formula & symmetry & system & method & strain energy [meV/atom] & average of the two in-plane principal stresses (tension taken as positive) [GPa] \\
\hline
Ruddlesden-Popper SnSr$_{2}$O$_{4}$ & I4/mmm, tetragonal & -2.4% biaxial strain in the (100) plane & rigid-ion Morse (force field) & 13.87 & -6.468 \\